Computed values

PBEsol on HSE06 geometries run on rutile tin(IV) oxide, Ga-F pair (GaSn–FO), charge +1, spin 1/2, about Cs symmetry, nucleus: F with 2 Sn at 2.14 to 2.15 Å and 1 Ga at 2.36 Å, part of the defect, 3.17 Å from the atom with the most spin (remark: in a test radical the isotropic part was over 25% off the all-electron value) finished: ¹⁹F isotropic hyperfine interaction A_iso = -4.45 MHz, anisotropic hf coupling A_aniso of ¹⁹F (A∥ = A_iso + 2A_aniso) = -0.26 MHz
B2GP-PLYP-D3(BJ)//ωB97X-D3(BJ) run on gas-phase dissociative electron attachment e⁻ + NbCl5(thf) → NbCl4(thf)⁻ + Cl, thf: tetrahydrofuran (remark: not checked against measurements) finished: 0 K thermochemical threshold energy = 1.01 eV
rev-vdW-DF2 run on α-cristobalite SiO2(101) with a single-silanol density of 4.9 nm⁻², band of the Si-O stretch of OH bonded to Hf and Si (one mode per cell) at the reacting site after the step O-HfCl3* + iPrOH → O-HfCl2(OiPr)* + HCl (earlier: HfCl4 binds at O-H and loses Cl as HCl), A_cell = 1.6 nm² (remark: not checked against measurements; the product may have lower forms) finished: IR band intensity per simulation cell (electric field along the surface normal) = 47 km/mol
a mean-field microkinetic model on optB88-vdW//rev-vdW-DF2 (worse than guessing on published processes) run on thermal ALD of CuAl2 on Al-terminated θ-CuAl2(001) from Cu(hfac)(cod), then Al(C2H5)3, doses: 10 Pa for 2 s then 100 Pa for 10 s, with 5 s purges, cod: 1,5-cyclooctadiene, hfac: hexafluoroacetylacetonate (remark: this model missed its lab check; the precursor already loosens a ligand as it lands; the model has no sink for the precursor's carbon, so any that stays limits growth; saturation is unsure, as dense layers rebuild the surface; no growth of CuAl2, with solid Al2O3 favoured; that may be false, as this functional puts deposition too far uphill) finished: net Al atom uptake per ALD cycle at 100 °C = 0.00 atoms/nm², net Cu atom uptake per ALD cycle at 100 °C = 0.00 atoms/nm²